Simulation summary

| crystal | case | functional | remark | Bader atomic charge q(C) in the core-hole final state, hole charge counted [e] | increase in the adsorbate's Bader electron population with the core hole (an overestimate of the charge transfer) |
|---|---|---|---|---|---|
| dried amorphous SiO2 substrate with exposed, strained silicon sites and 1.4 × 10¹⁴ free OH groups per cm² | C atom (bonded to H and 2 C; one of 5 alike) of intact adsorbed benzaldehyde, surface coverage 0.69 nm⁻² | r2SCAN on r2SCAN+rVV10 geometries | one small patch, and a learned potential made the glass; the surface is metastable, as it has a lower form; at best metastable, as a reacted form is lower; less sure, as electrons probably drifted into a level that the hole pulls down | -1.21 | 0.13 |
| bare Ru(0001) surface | C atom (bonded to 3 H and C; one of 2 alike) of intact adsorbed tricarbonyl(2,3-dimethylbutadiene)ruthenium, surface coverage 0.99 nm⁻² | r2SCAN on r2SCAN+rVV10 geometries | at best metastable, as a reacted form is lower; the hole is probably overscreened in this small cell; a charge-transfer final state, so the main line may lie higher | -1.12 | 0.72 |